Calculated properties

r²SCAN run on Ba3ScAl2O8 (C2/m) finished: distance to the convex hull = 53 meV per atom, cohesive energy per atom = 6.02 eV per atom, D_calc = 5.05 g/cm^3
r²SCAN run on PtSn2Sr (P2_1/m) finished: number of 5d electrons per platinum atom in filled states = 9.1, band center ε_5d − E_F of occupied Pt states = -3.56 eV, number of 5s electrons per tin atom in filled states = 1.5, band center ε_5s − E_F of occupied Sn states = -7.62 eV, number of 5p electrons per tin atom in filled states = 3.0, band center ε_5p − E_F of occupied Sn states = -2.88 eV
r²SCAN run on Ge3InPt4Sr2 (P-4m2) finished: CIELAB lightness L* = 82, a* = -2, b* = 10, CIELAB chroma C* = 10
r²SCAN+rVV10 run on RbPbAs (P63mc) finished: electron effective mass m* = 0.30 m_0
r²SCAN run on AgGe3Sr (I4mm) finished: shortest Ag–Ge distance = 2.58 Å, shortest Sr–Ge distance = 3.43 Å
r²SCAN+U+rVV10 run on Ni(NH2SO3)2·4H2O (P-1) finished: heat of formation = -1.05 eV per atom
r²SCAN run on Ba7Ge3N2 (Cmmm) finished: density of states at the Fermi level = 0.16 per eV per atom
r²SCAN+U run on Cr2O6SnZn (R3) finished: electron effective mass m* = 1.70 m_0